DFT results

4H-Ge, (0001) slab, H-passivated thin film, t = 13.3 Å / hybrid DFT (HSE06) / conduction band minimum below the vacuum level: 3.91 eV
chalcopyrite-type ZnSnP2, (110) slab, 8.0 Å slab / DFT (PBEsol) / conduction band minimum below the vacuum level: 4.53 eV; vs expt.: ZnSnP2 (chalcopyrite, I-42d): electron affinity 4.25 eV
cassiterite (SnO2), (001) slab, 8.0 Å slab / HSE06@PBE / conduction band minimum below the vacuum level: 5.67 eV; vs expt.: SnO2 (P42/mnm): electron affinity 4.5 eV
Sb2Se2Te (space group R3m), free-standing 2D crystal, 2L / HSE03 (remark: doubtful) / conduction band minimum below the vacuum level: 4.21 eV
BiSb3O4Br4, free-standing 2D crystal / DFT (PBEsol) (remark: doubtful) / conduction band minimum below the vacuum level: 4.81 eV
wurtzite MgTe (space group P63mc), (11-20) surface, 11.4 Å film / PBE+D3(BJ) / conduction band minimum below the vacuum level: 3.16 eV
ordered PtSTe0.75Se0.25, free-standing 2D crystal / HSE06@PBE (remark: doubtful) / conduction band minimum below the vacuum level: 4.99 eV
CuInTe2 (space group I-42d), (110) slab, 4.3 Å slab / DFT-LDA / conduction band minimum below the vacuum level: 4.08 eV
wurtzite HgS (space group P63mc), (10-10) surface, 7.2 Å film / r2SCAN+D4 / conduction band minimum below the vacuum level: 4.83 eV
zinc blende Si0.5Ge0.5 (space group F-43m), (110) slab, H-passivated thin film, t = 7.9 Å / WC / conduction band minimum below the vacuum level: 3.14 eV
chalcopyrite AgInS2 (space group I-42d), (110) slab, 8.2 Å slab / PBEsol+D3(BJ) / conduction band minimum below the vacuum level: 4.70 eV
rutile (TiO2), (110) slab, 9.7 Å slab / DFT (PBEsol) / conduction band minimum below the vacuum level: 6.00 eV; vs expt.: TiO2 (rutile, P42/mnm): electron affinity 4 eV (single crystal, vacuum-reduced n-type, derived using Au work function 4.9 eV, Au Schottky barrier height)